Calculated properties

InGaSSe (Cm) / r²SCAN-L (remark: doubtful: it includes the strain energy of another functional's geometry) / heat of formation -0.62 eV atom⁻¹
RbCdIrI4Cl2 (C2) / HSE06 / heat of formation -0.93 eV atom⁻¹
HgZn4Te4S (I-4) / PBEsol / heat of formation -0.41 eV atom⁻¹
CsNaOsO4 (I-4) / r2SCAN / heat of formation -1.46 eV atom⁻¹
GeHgS2 (P-3m1) / LDA (remark: doubtful: it includes the strain energy of another functional's geometry) / heat of formation -0.22 eV atom⁻¹
AgBS2 (C2/c) / vdW-DF3-opt1 / heat of formation -0.33 eV atom⁻¹
Na3Ba3AsSb2 (P-62m) / LDA / heat of formation -0.98 eV atom⁻¹
MAX-phase V2CGe / r2SCAN / heat of formation -0.57 eV atom⁻¹
Hf2Zr2SeS4Te3 (Pm) / rVV10 / heat of formation -1.30 eV atom⁻¹
Ta3Rh (Fm-3m) / vdW-DF-cx / heat of formation -0.22 eV atom⁻¹
Cu2Ge3O8 (C2/m) / SOGGA (remark: not the ground state) / heat of formation -1.32 eV atom⁻¹
AuAlSe2 (R-3m) / PBEsol / heat of formation -0.49 eV atom⁻¹